First-principles data

With DFT (r2SCAN), we obtain for ordered Sc0.25In0.25Al0.5N in Pm a volume of 12.5 Å³ per atom.

With PET-OMat-S (machine-learned potential), we obtain for AgIr in P-6m2 a volume of 15.9 Å³ per atom.

Calculations on SrCH2O3Cl in C2/m with MACE-MPA-0 (machine-learned potential) yield a volume of 14.3 Å³ per atom.

Calculations on AlGaYN3 in Cm with DFT-LDA yield a volume of 12.5 Å³ per atom.